Q: What does DFT-r2SCAN give for Be on Si's site at the perfect 60° dislocation in Si [Fd-3m] (Burgers vector 1/2⟨110⟩, line along ⟨110⟩, glide plane (111), core structure: glide set, with a 5/7 ring and its core atoms paired along the line, one defect per 15.4 Å of line) (remark: not checked against measurements)?
A: The ε(0/-1) − E_VBM in the bulk is 0.10 eV and the ε(-1/-2) − E_VBM in the bulk is 0.29 eV.

Task: estimate the HSE06 on r2SCAN geometries result for Ga-site Fe at the As core of the vacancy-type Frank partial dislocation in AsGa [No. 216] (Burgers vector 1/3⟨111⟩, line along ⟨110⟩, fault plane (111), lowest core structure found, one defect per 16.0 Å of line) (remark: not checked against measurements; includes the potential of a charged line, which depends on the cell).
Answer: Fermi level above the bulk VBM at which the defect at the core changes between charge states 0 and -1 0.53 eV

Task: estimate the HSE06 on r2SCAN geometries result for substitutional As on the Al site at the As core of the full 60° dislocation in AlAs [No. 216] (Burgers vector 1/2⟨110⟩, line along ⟨110⟩, glide plane (111), core structure: glide set, with a 5/7 ring and a single period, one defect per 16.1 Å of line) (remark: not checked against measurements; includes the potential of a charged line, which depends on the cell).
Answer: Fermi level above the bulk VBM at which the defect at the core changes between charge states +2 and 0 1.05 eV

Task: estimate the DFT-r2SCAN result for interstitial O at the C core of the vacancy-type Frank partial dislocation in CSi [No. 186] (4H polytype, Burgers vector 1/4[0001], line along ⟨11-20⟩, fault plane (0001), lowest core structure found, one defect per 12.3 Å of line) (remark: not checked against measurements).
Answer: Fermi level above the bulk VBM at which the defect at the core changes between charge states +2 and +1 0.96 eV, Fermi level above the bulk VBM at which the defect at the core changes between charge states +1 and 0 1.27 eV and ε(0/-2) − E_VBM in the bulk 2.03 eV

Q: What does DFT-r2SCAN give for a missing gallium atom in the gallium-terminated core of the 90° Shockley partial in GaSb [No. 216] (Burgers vector 1/6⟨112⟩, line along ⟨110⟩, glide plane (111), core structure: glide set, with the double-period reconstruction, one defect per 17.3 Å of line) (remark: not checked against measurements; includes the potential of a charged line, which depends on the cell)?
A: The Fermi level above the bulk VBM at which the defect at the core changes between charge states +1 and 0 is 0.21 eV and the Fermi level above the bulk VBM at which the defect at the core changes between charge states 0 and -1 is 0.26 eV.

Task: estimate the DFT-r2SCAN result for Ca_Ga at an a-type edge threading dislocation in GaN [No. 186] (Burgers vector 1/3⟨11-20⟩, line along [0001], glide plane (1-100), core structure: 8 ring, one defect per 10.4 Å of line) (remark: not checked against measurements).
Answer: Fermi level above the bulk VBM at which the defect at the core changes between charge states 0 and -1 0.70 eV and ε(0/-1) − E_VBM in the bulk 0.14 eV

Task: estimate the HSE06 on r2SCAN geometries result for Sn_Cd at the Te core of the 30° Shockley partial dislocation in CdTe [No. 216] (Burgers vector 1/6⟨112⟩, line along ⟨110⟩, glide plane (111), lowest core structure found, one defect per 18.5 Å of line) (remark: not checked against measurements; includes the potential of a charged line, which depends on the cell).
Answer: Fermi level above the bulk VBM at which the defect at the core changes between charge states +2 and +1 1.06 eV and Fermi level above the bulk VBM at which the defect at the core changes between charge states +1 and 0 1.17 eV

Q: What does DFT-r2SCAN give for the O vacancy at the threading edge (a-type) dislocation in OZn [No. 186] (Burgers vector 1/3⟨11-20⟩, line along [0001], glide plane (1-100), core structure: 8 ring, one defect per 10.4 Å of line) (remark: not checked against measurements)?
A: The Fermi level above the bulk VBM at which the defect at the core changes between charge states +2 and 0 is 0.98 eV and the ε(+2/0) − E_VBM in the bulk is 0.70 eV.